DFT results

crystal & symmetry & system & method & result & experiment \\
\hline
alpha-P3N5 & C2/c & As substituting for N (site 2 of 3), 1 in 20 & r2SCAN+D3(BJ) & energy of substitution 3.86 eV & - \\
rutile HfO2 & P42/mnm & (001) surface, 4.8 Å film & HSE06@PBE & electron affinity (EA) 1.86 eV & HfO2 (phase not stated): electron affinity 2.5 eV \\
In3S4 & I41/amd & bismuth substituting for indium (4-fold site), substituted fraction x = 1/12 & DFT (r2SCAN) & N(E) within ~0.4 eV of EF 0.298 states/eV per atom & - \\
MnCo5Ga6 & Immm & neutral manganese-on-cobalt antisite defect (site 2 of 3), cell size N_atoms = 24 & DFT (r2SCAN) & N(E) within ~0.4 eV of EF 0.412 states/eV per atom; spin polarization near the Fermi level -2.24 %; net spin magnetization integrated over the cell 16.66 μ_B; highest spin moment of any atom 3.436 μ_B & - \\